optPBE-vdW gives a (10-10)-oriented BaCu2Al surface in #194 (3.7 Å thin film) (remark: doubtful) a work function φ of 3.7 eV.

r²SCAN+rVV10 predicts that a (101)-oriented Ta4CoP surface in #124 (7.7 Å thin film) has a work function φ of 4.3 eV.

r2SCAN gives a (10-10)-oriented film of Mg5Cu (~9 Å thick ({11-20} of the parent hexagonal lattice), outermost Mg replaced by In) a work function φ of 4.1 eV.

HSE06 predicts that the (100) surface of Cr3Rh4 in I4/mmm (3.9 Å film) has a work function φ of 4.2 eV.

r2SCAN predicts that a (100)-oriented film of ScAu8Ag2 (film thickness ~14 Å, plane indexed on the ordered lattice, Zn replacing the outermost Ag atoms) has a work function φ of 4.4 eV.

PBEsol gives the (11-20) surface of Nb2BAs in P63/mmc (8.4 Å film) a work function φ of 4.1 eV.

PBEsol gives a (100)-oriented CoPt4Ni4 surface in #139 (7.9 Å thin film) a work function φ of 5.0 eV.

HISS gives a (110)-oriented Rh3Co7 surface in #38 (3.9 Å thin film) a work function φ of 4.4 eV.